Computed values

| Compound | Space group | Method | Bulk modulus B [GPa] |
|---|---|---|---|
| K1 Mg2 P1 Te1 | C2/m | DFT-r2SCAN | 31 |
| F31 H1 Sn8 Sr8 | P1 | r2SCAN+rVV10 | 31 |